Br-substituted H:Si(100)-(2×1) (3.4 Br/nm² replacing H, originally one H per dimer atom), recoil ejection of Br from the surface, outermost Br atom with 1 Br-Si bond to the surface, recoil along the outward surface normal, 1.18 nm² cell, 0 K by r2SCAN molecular dynamics (remark: this method missed its lab check on differences between elements' cohesive energies) → recoil ejection threshold 4.89 eV, threshold recoil energy divided by the unrelaxed removal energy 1.34
β-Si3N4(0001) with 6.0 NH2 and 6.0 NH per nm², recoil ejection of NH2 from the surface, kick along the outward normal to the group NH2 as a whole, which has 1 N-Si bond to the surface and whose N lies 0.86 Å below the highest atom, 1.50 nm² cell at 0 K by r2SCAN molecular dynamics (remark: not checked against measurements; the threshold for a recoil of one of its atoms alone could be quite different) → recoil ejection threshold 5.43 eV, threshold recoil energy divided by the unrelaxed removal energy 1.13
rearranged form of bare monoclinic HfO2(001), recoil ejection of Hf from the surface, hafnium at a depth of 0.92 Å from the slab's highest atom, attached through 5 Hf–O bonds, recoiling perpendicularly outward, 0 K, 1.06 nm² cell by r2SCAN molecular dynamics (remark: not checked against measurements; may be off, as the trajectory didn't conserve energy well; it probably has to squeeze past another atom) → threshold recoil energy (at which the Hf leaves as HfO2) 14.4 eV
rearranged form of amorphous SiO2 with OH, recoil ejection of O from the surface, oxygen at a depth of 1.59 Å from the slab's highest atom, attached through 2 O–Si bonds, recoiling perpendicularly outward, 0 K, 1.45 nm² cell by r2SCAN molecular dynamics (remark: not checked against measurements; a learned potential made the glass) → recoil ejection threshold 12.2 eV, threshold recoil energy divided by the unrelaxed removal energy 1.31
Si0.5Ge0.5(100)-(2×1), with one H on each dimer atom, then modified (added HF: 3.3 per nm²), recoil ejection of GeH2 from the surface, kick along the outward normal to the group GeH2 as a whole, which has 2 Ge-Si bonds to the surface and whose Ge lies 3.16 Å below the highest atom, 1.22 nm² cell at 0 K by r2SCAN molecular dynamics (remark: not checked against measurements) → recoil ejection threshold 6.20 eV, threshold recoil energy divided by the unrelaxed removal energy 1.35
initially clean Mo(110) with 4.8 H atoms added per nm², recoil ejection of Mo from the surface, kick along the outward normal to the Mo atom, which has 10 Mo-Mo and 2 Mo-H bonds to the surface and lies 1.10 Å below the highest atom, 0.84 nm² cell at 0 K by r2SCAN molecular dynamics (remark: this method missed its lab check on differences between elements' cohesive energies; it passes close to another atom) → recoil ejection threshold 7.82 eV, threshold recoil energy divided by the unrelaxed removal energy 1.04
initially bare Cu(111), then modified (added H: 4.6 per nm²), recoil ejection of H from the surface, kick along the outward normal to the H atom, which has 3 H-Cu bonds to the surface and is outermost, 0.66 nm² cell at 0 K by r2SCAN molecular dynamics (remark: this method missed its lab check on differences between elements' cohesive energies) → recoil ejection threshold 2.72 eV, threshold recoil energy divided by the unrelaxed removal energy 1.00
initially bare TiN(100), then modified (N replaced by 2 O: 1.4 per nm²), recoil ejection of O from the surface, kick along the outward normal to the O atom, which has 1 O-Ti bond to the surface and is outermost, 0.71 nm² cell at 0 K by r2SCAN molecular dynamics (remark: not checked against measurements) → recoil ejection threshold 8.18 eV, threshold recoil energy divided by the unrelaxed removal energy 1.09